DFT results

Pd$_{2}$NbAl (space group P4/mmm, No. 123); r²SCAN; second-order elastic constant C$_{11}$: 287 GPa; second-order elastic constant C$_{12}$: 118 GPa; second-order elastic constant C$_{13}$: 163 GPa; second-order elastic constant C$_{33}$: 251 GPa; second-order elastic constant C$_{44}$: 114 GPa; second-order elastic constant C$_{66}$: 58.1 GPa
Tl2MnGeBr6 (space group R-3); r2SCAN+U+rVV10; n-type DOS effective mass: 0.99 m0; N$_{c}$ at 300 K: 2.5e+19 per cm³; separation between the lowest conduction band and the next one of the same spin: 0.44 eV; valence-band hole effective mass: 1.3 m0; hole DOS effective mass: 1.7 m0; effective valence band density of states (300 K): 5.5e+19 per cm³
C9H12N2O3 (space group P-1); r2SCAN with spin–orbit coupling; r2SCAN band gap with spin-orbit coupling: 3.74 eV
Cu2Mg7O9 (space group P-1); r²SCAN; average spin moment per Cu atom including induced moments: 0.89 μ_B